Formula; Space group; Case; Functional; Remark; Result
additional I adatom on Al/Ni-terminated NiAl(110) already covered with 7.5 I per nm²; -; supercell area of 0.94 nm²; optB88-vdW//rev-vdW-DF2; "the same calculation in rev-vdW-DF2 missed its lab check on clean surfaces; the layer rearranges into a higher form than its reference, and a lower one may exist"; "adsorption energy (negative if bound) -1.68 eV; change in adsorption energy from the clean surface (positive if weaker) 0.99 eV"
amorphous Si2N2O with 1.7 NH2, 3.4 OH and 3.4 NH per nm²; -; etch step (*N)(*O)2Si(NH2) + HCl(g) → (*N)(*O)SiCl(NH2) + *OH (HCl breaking the Si-O back bond), at the Si that starts bonded to O at 1.63, O at 1.64, N at 1.71 and N at 1.72 Å, whose 1.63 Å bond breaks, 1.18 nm² cell; r2SCAN+rVV10; "its edge-sharing tetrahedra may be unusually reactive; one patch of a glass that a learned potential made; one site of one small amorphous model; the surface is metastable, as it has a lower form"; zero-point correction to the reaction energy (from the separated reactants to the product) 0.15 eV
TiAl; P4/mmm; free-standing 1.27 nm thick (110) film, indices of the four-atom cell, 9 atomic layers, both faces Al-terminated, 300 K, current along [1-10]; RPBE on rescaled r2SCAN geometries; "not checked against measurements; a lower magnetic state may have been missed"; "ballistic conductance per width (Fermi level shifted by -0.2 eV) 12.3 G₀/nm; ballistic conductance per width (Fermi level shifted by -0.1 eV) 11.1 G₀/nm; ballistic conductance per width (Fermi level shifted by +0.1 eV) 11.2 G₀/nm; ballistic conductance per width (Fermi level shifted by +0.2 eV) 11.5 G₀/nm"
ordered Hf0.5Zr0.5O2; Cmmm; Li substitutional on Zr; r2SCAN; -; "unpaired electrons (charge +2) 1; unpaired electrons (charge +1) 0.0; unpaired electrons (charge -2) 1; unpaired electrons (charge -3) 0.0; local moment on the Li atom (charge +2, in its PAW sphere) 0.00 μB"
4H-SiC(0001) (H-covered, one H atop each uppermost Si); -; recoil ejection of H from the surface, outermost H atom with 1 H-Si bond to the surface, 4.075 eV recoil along the outward surface normal, 0.98 nm² cell, 0 K, single trajectory; r2SCAN molecular dynamics; -; "magnetic moment within the H's atomic spheres (at 2.04 fs) 0.00 μB; magnetic moment within the H's atomic spheres (at 4.68 fs) 0.00 μB; magnetic moment within the H's atomic spheres (at 8.7 fs) 0.31 μB; magnetic moment within the H's atomic spheres (at 13.47 fs) 0.35 μB"
bare bixbyite In2O3(111); -; etch step SF4(g) → F (on 2 In) + SF3 (on 1 O) (SF4 breaking its S-F bond), 1.78 nm² cell; HSE06-D3(BJ)//r2SCAN+rVV10; not checked against measurements; "adsorption energy before reaction (negative if bound) -0.54 eV; reaction energy (from the separated reactants to the product) -1.87 eV"
SnSSe-on-SnS2 bilayer, with the SnSSe layer ordered Se-Sn-S upward, going from AbC AcB to AbC BaC stacking by sliding; -; stacking order: bottom → top, anions: uppercase, in-plane lattices: strained to match; rev-vdW-DF2; "not checked against measurements; sensitive to the choice of valence shells"; "interlayer binding energy (in AbC AcB stacking) 17.65 meV/Å²; sliding barrier (out of AbC AcB stacking) 21.39 meV per unit cell; sliding barrier per area (out of AbC AcB stacking) 1.790 meV/Å²; sliding barrier (out of AbC BaC stacking) 18.04 meV per unit cell; peak interlayer shear stress (out of AbC AcB stacking) 425 MPa"
diamond (carbon); -; complex formed by N on a lattice site and Mg on a lattice site, charge 0, spin 1/2, about Cs symmetry, nucleus: C with 3 C at 1.48 to 1.49 Å and 1 Mg at 1.87 Å, with the most spin; r2SCAN on HSE06 geometries; in a test radical the isotropic part was over 25% off the all-electron value; "isotropic ¹³C hyperfine coupling a 85.9 MHz; axial ¹³C hyperfine coupling b (A∥ = a + 2b) 55.9 MHz"
aqueous cleavage of the Si-O bond of Si(OH)3-OB(OH)3⁻ (a cluster model of borosilicate glass) by H3PO4 with H3O⁺; -; 3 extra explicit H2O, [preassociated etchant] = 1 M, associative alternative to the lowest-energy path found; r2SCAN-D4/SMD//B3LYP-D4; this method missed its lab check; Gibbs energy barrier at 25 °C (largest rise from the reactants or any minimum reached first) 58.6 kJ/mol
diamond cubic silicon; -; complex formed by Sn on a lattice site and Au on a lattice site, net magnetization 1 μB (q = 0), 0 μB (q = -1); HSE06 + one-dimensional multiphonon theory; "from an extrapolated curve; other routes probably dominate; such values missed their lab check badly, and real capture can be far faster"; "direct multiphonon capture cross-section at 300 K (hole capture at charge -1) 5.1e-23 cm²; direct multiphonon capture cross-section at 450 K (hole capture at charge -1) 1.7e-20 cm²; direct multiphonon capture coefficient at 300 K (hole capture at charge -1) 7.9e-16 cm³/s; activation energy of the capture cross-section near 300 K (hole capture at charge -1) 0.40 eV"
amorphous In-Zn mixed oxide with a molar In-to-Zn ratio of 1:3; -; "Zn atom (neighbours O at 1.83, 1.86 and 1.97 Å; nearest metal Zn at 2.91 Å; 2.24 Å from the defect) at an O vacancy (charge +2; the missing O was bonded to 1 In and 3 Zn; nearest metals Zn at 2.2 Å, Zn at 2.4 Å, Zn at 2.4 Å, In at 2.6 Å and Zn at 3.1 Å)"; HSE06 on r2SCAN geometries; "such values missed their lab check; a learned potential made the glass"; "quadrupole coupling C_Q of ⁶⁷Zn 52.8 MHz; field-gradient asymmetry η 0.69"
gaseous Fe(CO)2(NO)2; -; name: dicarbonyldinitrosyliron; binary-encounter-Bethe (BEB) theory on Hartree-Fock orbitals with an ωB97M-V threshold; "not checked against measurements; its ionization threshold is unsure; spin-contaminated"; "total electron-impact ionization cross section at 70 eV 11.9 Å²; total electron-impact ionization cross section at 100 eV 12.6 Å²; total electron-impact ionization cross section at 200 eV 11.4 Å²; total electron-impact ionization cross section at 500 eV 7.43 Å²; total electron-impact ionization cross section at 1000 eV 4.72 Å²"
GaN in the flat-layer P6_3/mmc-type hexagonal structure (planarity imposed), with Ca on 25% and Nb on 12.5% of cation sites; -; zero external stress, random alloy modelled by one Ga30Ca12Nb6N48 SQS; r2SCAN; not checked against measurements; energy relative to the wurtzite phase 225.5 meV per formula unit
dissociation of adsorbed Hf(NH2)F2 into adsorbed Hf(NH)F2 and H on the Hf/N-terminated HfN(100) surface; -; -; rev-vdW-DF2; this method puts whole depositions too far uphill; reaction energy (each species adsorbed separately) -0.22 eV
amorphous Ni60Nb40 with one added In atom; -; geometry-optimized from the largest cavities, site average; r2SCAN; "this method missed its lab check; a learned potential made the glass; single hops understate the barrier to diffusion"; barrier of the easiest single hop 1.47 eV
amorphous Ga-Zn oxide (Ga:Zn = 5:1); -; "O atom (neighbours Ga at 1.84 Å (which has 4 O), Ga at 1.84 Å (4 O), Zn at 2.06 Å (4 O); 2.35 Å from the defect) at an O vacancy (charge +2; the missing O was bonded to 3 Ga and 1 Zn; nearest metals Zn at 2.3 Å, Ga at 2.4 Å, Ga at 2.5 Å, Ga at 2.6 Å and Ga at 3.2 Å), 1 eV broadening, energy scale calibrated to ZnO's measured peak"; r2SCAN with a full core hole; "such values missed their lab check; a learned potential made the glass; includes a lasting rearrangement of the glass"; "onset of the O K-edge absorption (where the cross-section reaches 0.25 Mb) 532.57 eV; centroid of the O K-edge absorption (over 528 to 548 eV) 538.60 eV; peak energy of the O K-edge absorption (1st of 3 peaks) 534.5 eV; peak energy of the O K-edge absorption (2nd of 3 peaks) 537.7 eV; peak energy of the O K-edge absorption (3rd of 3 peaks) 543.3 eV"